Compound & Symmetry & Case & Functional & Remark & net spin moment [Bohr magnetons per atom] \\
\hline
Ti4CrAlC2 & P-6m2 & - & HISS & - & 0.27 \\
GdCd2 & P6/mmm & - & PBEsol & - & 2.48 \\
MnNbO4 & I-4m2 & - & AM05 & - & 0.65 \\
VSb3Se8 & R-3m & free-standing 2D crystal, 2-layer & HSE06+D3(BJ) & - & 0.17 \\
Fe7Co2 & P-3m1 & - & PBEsol+SOC & - & 2.29 \\
CsVMo2O8 & P-3m1 & - & PBEsol & - & 0.17 \\
Rh2Ni & Pmmn & - & PBEsol & - & 0.25 \\
NaCrSe2 & R3m & (11-20) surface, 9.3 Å film & HSE06 & - & 0.75 \\
MnCo & P-3m1 & (10-10)-oriented surface, 6.3 Å thick layer & PBEsol & doubtful & 0.83 \\
Tl2CrFI3 & Immm & - & PBEsol & - & 0.57 \\
V3Ru2Fe2 & - & (0001) film, about 12 Å thick (on the ordered crystal's own axes) & PBEsol & doubtful & 0.31 \\
Mn3Co & Fm-3m & (110)-oriented surface, 4.0 Å thick layer & r²SCAN+rVV10 & - & 3.58 \\
Ir5Co4 & I4/mmm & (110)-oriented surface, 11.0 Å thick layer & r2SCAN & not the ground state & 1.12 \\
Ba2PtNi & R3m & (11-20)-oriented surface, 8.6 Å thick layer & r2SCAN & - & 0.13 \\
FePd3 & R-3m & (11-20)-oriented surface, 8.2 Å thick layer & PBEsol & - & 0.98 \\
Ti3VO8 & Immm & - & WC & - & 0.08 \\
Sc2MnGe2 & P4/mbm & - & r²SCAN+rVV10 & not the ground state & 0.74 \\
Co2AgAl & P-6m2 & (11-20)-oriented surface, 5.3 Å thick layer & HSE06 & - & 0.96 \\
NbFeP & Pnma & (010)-oriented surface, 5.3 Å thick layer & PBEsol & - & 0.22 \\
CrPS4 (chromium thiophosphate) & C2/m & free-standing 2D crystal, 2-layer & LDA & - & 0.50 \\
Mg2MnI6 & P-31m & free-standing 2D crystal, 1L & HSE06 & - & 0.56 \\
orthorhombic LuFeO3 & - & (100)-oriented surface, 11.0 Å thick layer & r²SCAN+rVV10 & - & 1.00 \\
Cd2Mn3O8 & C2/m & (110) surface, 5.0 Å film & r2SCAN & not the ground state & 0.69 \\
Zr2Fe3Si & P63/mmc & - & HISS & - & 0.87 \\
CoFe & - & (110)-oriented film, film thickness ~8 Å & r2SCAN & - & 2.33 \\
K2MnHgCl6 & P-1 & (110)-oriented surface, 7.2 Å thick layer & r²SCAN+rVV10 & not the ground state & 0.50 \\
scheelite-type samarium vanadate & - & - & PBEsol & - & 0.83 \\
CuMoO4 (copper(II) molybdate) & Cmcm & - & r²SCAN+rVV10 & - & 0.17 \\
FeIr2Rh & I-4m2 & (100)-oriented surface, 3.8 Å thick layer & optB88-vdW & - & 0.92 \\
Fe2Co5Ge & Pbam & (100) surface, 4.9 Å film & HSE06 & - & 1.92 \\
MnSbTe & P3m1 & sheet, 2 layers & HISS & - & 0.99 \\
CsTiTe2 & C2/c & (001)-oriented surface, 11.8 Å thick layer & HSE06 & - & 0.25 \\